Simulation summary

formula, symmetry, system, method, remark, result
ordered AgIn0.5Ga0.5Te2, "I-4, no. 82", "substitutional Sn impurity at the Ga site, 1 out of 5", PBEsol, doubtful, net spin magnetic moment per cell 0.244 Bohr magnetons; largest single-site spin moment (m_max) 0.029 Bohr magnetons
Ti2LaKO6, "Amm2, no. 38", "neutral O vacancy (site 2 of 3), supercell size: 40 atoms", PBEsol, "doubtful: the moment doesn't fit the electron count, so bands are partly filled on this k-mesh", net spin magnetic moment per cell 1.037 Bohr magnetons; largest single-site spin moment (m_max) 0.087 Bohr magnetons
PdLi2O2, "Immm, no. 71", "substitutional F impurity at the O site, 1 out of 18", r2SCAN, -, net spin magnetic moment per cell 1 Bohr magnetons; largest single-site spin moment (m_max) 0.284 Bohr magnetons
B-Ta2O5, C2/c, "N substituting for O (site 2 of 3), 10% N", PBE, -, net spin magnetic moment per cell 1 Bohr magnetons; largest single-site spin moment (m_max) 0.519 Bohr magnetons
LiC, "Immm, no. 71", "neutral Li vacancy, supercell size: 32 atoms", r2SCAN, -, net spin magnetic moment per cell 0.999 Bohr magnetons; largest single-site spin moment (m_max) 0.088 Bohr magnetons
ordered Ge1.5Si1.5N4, "C2, no. 5", "substitutional O impurity at the N site (site 2 of 4), 1 out of 16", PBEsol, -, net spin magnetic moment per cell 0.999 Bohr magnetons; largest single-site spin moment (m_max) 0.326 Bohr magnetons
MnO, "R-3m, no. 166", "neutral Li interstitial defect, supercell size: 28 atoms", PBE, -, net spin magnetic moment per cell 0.969 Bohr magnetons; largest single-site spin moment (m_max) 4.604 Bohr magnetons
ordered CuIn0.5Al0.5O2, "R-3m, no. 166", "substitutional Hg impurity at the In site, 1 out of 4", AM05, "doubtful: a missing or small moment may come from starting with too little spin, or none", net spin magnetic moment per cell 0.000 Bohr magnetons; largest single-site spin moment (m_max) 0.000 Bohr magnetons
TiPN3, "Amm2, no. 38", "substitutional O impurity at the N site (next to 1 P), 1 out of 18", r2SCAN, doubtful, net spin magnetic moment per cell 0.333 Bohr magnetons; largest single-site spin moment (m_max) 0.058 Bohr magnetons
BN, "P-6m2, no. 187", "substitutional O impurity at the N site (site 1 of 2), 1 out of 24", optB88-vdW, -, net spin magnetic moment per cell 0.997 Bohr magnetons; largest single-site spin moment (m_max) 0.077 Bohr magnetons
ordered Cd0.5Zn0.5Al2O4, "Cm, no. 8", "neutral Al vacancy (site 2 of 4), supercell size: 28 atoms", LDA, -, net spin magnetic moment per cell 3 Bohr magnetons; largest single-site spin moment (m_max) 0.407 Bohr magnetons
ordered ScGa0.5Al0.5O3, "Cm, no. 8", "substitutional Cl impurity at the O site (next to 1 Al, 1 Ga and 2 Sc), 1 out of 24", PBE, -, net spin magnetic moment per cell 1 Bohr magnetons; largest single-site spin moment (m_max) 0.307 Bohr magnetons
BiSb3Se3Te3, "Cm, no. 8", "substitutional P impurity at the Se site (next to 3 Bi and 3 Sb), 1 out of 9", PBE+D3(BJ), doubtful, net spin magnetic moment per cell 0.464 Bohr magnetons; largest single-site spin moment (m_max) 0.021 Bohr magnetons
ZrTiO4, P21, "Nb substituting for Ti, 1 in 4", PBE, -, net spin magnetic moment per cell 0.999 Bohr magnetons; largest single-site spin moment (m_max) 0.299 Bohr magnetons
α-Si3N4, P31c, "Sb substituting for Si (site 2 of 2), 1 in 12", mBJ, -, net spin magnetic moment per cell 1 Bohr magnetons; largest single-site spin moment (m_max) 0.243 Bohr magnetons
HfSSe, "P3m1, no. 156", "substitutional Bi impurity at the Se site, doped with 11.1% bismuth", HSEsol, doubtful, net spin magnetic moment per cell 0.005 Bohr magnetons; largest single-site spin moment (m_max) 0.001 Bohr magnetons
MgO, Fm-3m, "P substituting for O, 1 in 16", PBE, -, net spin magnetic moment per cell 1 Bohr magnetons; largest single-site spin moment (m_max) 0.316 Bohr magnetons
AlFe2BiO6, "R3, no. 146", "substitutional Pb impurity at the Bi site, 1 out of 4", PBEsol, -, net spin magnetic moment per cell 3 Bohr magnetons; largest single-site spin moment (m_max) 3.644 Bohr magnetons
ordered CdSe0.2Te0.8, "Cm, no. 8", "substitutional Al impurity at the Cd site (site 3 of 5), 1 out of 15", PBE+D3, doubtful, net spin magnetic moment per cell 0.198 Bohr magnetons; largest single-site spin moment (m_max) 0.031 Bohr magnetons
Li2PNO2, "Cmc2_1, no. 36", "substitutional Sn impurity at the P site, 1 out of 6", PW91, -, net spin magnetic moment per cell 1 Bohr magnetons; largest single-site spin moment (m_max) 0.207 Bohr magnetons
γ-HMnO2, -, "substitutional F impurity at the O site (3-fold site), 1 out of 16", LDA, doubtful, net spin magnetic moment per cell 0.110 Bohr magnetons; largest single-site spin moment (m_max) 4.190 Bohr magnetons
K2SbNbO6, "Amm2, no. 38", "substitutional N impurity at the O site (next to 2 Nb), doped with 8.33% nitrogen", PBE0, -, net spin magnetic moment per cell 1.002 Bohr magnetons; largest single-site spin moment (m_max) 0.592 Bohr magnetons
ordered GeS0.25Se0.75, -, "substitutional I impurity at the S site in a sheet, 1 out of 4", HSE03, doubtful, net spin magnetic moment per cell 1 Bohr magnetons
wurtzite InP, -, "neutral In vacancy, supercell size: 36 atoms", HSE06+D3(BJ), doubtful, net spin magnetic moment per cell 3 Bohr magnetons